DFT results

GGA-PBEsol predicts that tetragonal Al2Li2SiGe [P-4m2] has a transverse speed of sound in a polycrystal of 4.410 km/s and an elastic Debye temperature of 558.7 K.

GGA-PBEsol gives tetragonal GaInCuLiTe4 [I-4] a transverse speed of sound in a polycrystal of 1.735 km/s and an elastic Debye temperature of 187.7 K.

Stillinger-Weber (force field) predicts that cubic ordered HgTe0.75S0.25 [P-43m] has a transverse speed of sound in a polycrystal of 1.405 km/s and an elastic Debye temperature of 149.1 K.

PET-OMat-S (machine-learned potential) predicts that rhombohedral Sn3Ni4Cu2Sb3 [R32] has a transverse speed of sound in a polycrystal of 2.132 km/s and an elastic Debye temperature of 272.2 K.

HSE06 gives Ca2Os2Si2C [C2/m] a transverse speed of sound in a polycrystal of 3.099 km/s and an elastic Debye temperature of 395.4 K.

MACE-MPA-0 (machine-learned potential) gives Sc2Mn3RuSi4 [C222] a transverse speed of sound in a polycrystal of 3.536 km/s and an elastic Debye temperature of 474.4 K.

GGA-PBEsol gives triclinic CdZn3MgTe5 [P1] a transverse speed of sound in a polycrystal of 1.856 km/s, an elastic Debye temperature of 198.9 K and a hole mass (harmonic mean over directions) of 0.216 m_e.

PET-OMat-S (machine-learned potential) predicts that monoclinic Co2FeVTa2 [C2/m] has a transverse speed of sound in a polycrystal of 2.699 km/s and an elastic Debye temperature of 379.8 K.

GGA-PBEsol predicts that Mg4Te2SSe [Pmm2] has a transverse speed of sound in a polycrystal of 2.011 km/s and an elastic Debye temperature of 220.5 K.

PET-MAD-S 1.6 (machine-learned potential) gives monoclinic Nb3TaAs2P2 [Cm] a transverse speed of sound in a polycrystal of 3.377 km/s and an elastic Debye temperature of 436.7 K.

r²SCAN gives orthorhombic CuFeB2 [Imm2] a transverse speed of sound in a polycrystal of 3.202 km/s and an elastic Debye temperature of 514.9 K.

GGA-PBEsol predicts that trigonal Mn2LaO6 [P-31m] has a transverse speed of sound in a polycrystal of 3.055 km/s and an elastic Debye temperature of 448.5 K.